Simulation summary

With HSE06, we obtain for a Cl substitutional on O (ClO) (next to 1 Nb) in NbZrO4F (P222_1) (sublattice concentration 1/16) (remark: doubtful: the run may have ended in a false, metastable or unconverged electronic or spin state) a theoretical widest gap near the Fermi level of 3.781 eV, a theoretical gap between filled and empty levels of 0.000 eV, a net spin moment of the cell of 0.000 μB and a largest spin moment on one atom of 0.000 μB. With r2SCAN, we obtain for a neutral Cs-site vacancy (VCs) in Mn3Cs2Te4 (Ibam) (supercell of 36 atoms) (remark: not the ground state) a mean outward shift of the defect site's first shell of neighbours of -0.028 Å and a largest shift of a host atom of 0.240 Å. With r2SCAN, we obtain for As substituting for Ge in LaAuGe (P-6m2) (1 in 12) a density of states within about 0.4 eV of the Fermi level of 0.526 states/eV per atom. Calculations on SnPt5 (Cmmm) with HSE06 (remark: doubtful: it includes the strain energy of another functional's geometry) yield an energy of formation of -0.34 eV per atom. With HSE06, we obtain for a F substitutional on O (FO) in IrCaSr3O6 (R-3c) (sublattice concentration 1/24) (remark: doubtful: it includes the strain energy of another functional's geometry) a substitution energy of -1.41 eV. With r2SCAN, we obtain for Mo2GaC MAX phase (P63/mmc) a lattice constant a of 3.056 Å and a lattice constant c of 13.09 Å. Experiment gives it a = 3.01, c = 13.18 Å (MAX phase). With HSE06, we obtain for MnZnY2O6 (C2/m) a theoretical widest gap near the Fermi level of 3.550 eV, a theoretical gap between filled and empty levels of 3.550 eV and a largest spin moment on one atom of 2.729 μB. Calculations on the BiMnCa2O6 (010) surface (C2/m) (5.6 Å thick film) with HSE06 (remark: not the ground state) yield an electron affinity of 4.37 eV. Calculations on delafossite CuScO2 (R-3m) with optPBE-vdW yield a shear modulus (Hill average) of 45.47 GPa, a Young's modulus (Hill average) of 122.7 GPa, an elastic constant C11 of 204.9 GPa, an elastic constant C12 of 64.61 GPa, an elastic constant C13 of 93.33 GPa and an elastic constant C33 of 356.9 GPa. With r²SCAN+rVV10, we obtain for a Cu substitutional on Ir (CuIr) in Sn4IrRuCa2 (Amm2) (sublattice concentration 1/4) (remark: doubtful: it includes the strain energy of another functional's geometry) a substitution energy of 0.92 eV. With HSE06, we obtain for a neutral Cu interstitial in WOI3 (P42/mnm) (40-atom cell) a largest spin moment on one atom of 0.681 μB. With LAK, we obtain for the GeSi2 (001) surface (Pmna) (slab thickness 11.0 Å, H-passivated) an electron affinity of 3.47 eV. Calculations on a Lu substitutional on Y (LuY) (5-fold site) in Ir3Y5 (Cc) (sublattice concentration 1/20) with PBEsol yield a density of states within about 0.4 eV of the Fermi level of 0.734 states/eV per atom. Calculations on the InSbTe2 (10-10) surface (R-3m) (6.4 Å thick film) with PBEsol (remark: doubtful: the gap is so narrow that the bands may be crossed or inverted) yield a theoretical band gap of 0.11 eV. Calculations on a Co substitutional on Si (CoSi) (site 2 of 2) in YSi3 (I4/mmm) (sublattice concentration 1/24) with PBEsol yield a density of states within about 0.4 eV of the Fermi level of 0.372 states/eV per atom. Calculations on a Zr substitutional on Y (ZrY) in ScY3Ca4Te8 (R-3m) (sublattice concentration 1/6) with mBEEF yield a density of states within about 0.4 eV of the Fermi level of 0.429 states/eV per atom.